Computed values

Formula; Symmetry; Theory; Remark; Average electron effective mass [m₀]
Ca5SrSe6; C2/m; PBEsol; doubtful; 0.37